Computed values

Compound	Symmetry	Theory	Bulk elastic modulus [GPa]
Hf$_2$Zr$_4$BC$_3$	C2	PET-OMAD-S (machine-learned potential)	142
Ti4CSb2P	P-3m1	PBEsol	138
K2NaLiTe2	P-4m2	PBEsol	20
BaSrTe$_2$	R3m	MACE-MPA-0 (machine-learned potential)	31
PbAg$_2$Se$_2$	I4/mmm	PBEsol	68
NbNi	P2$_1$/m	PBEsol	210
Pd$_2$NiGa	P4/mmm	HSE06	165
Pb2Ge3Si3	Pm	PET-OMAD-S (machine-learned potential)	56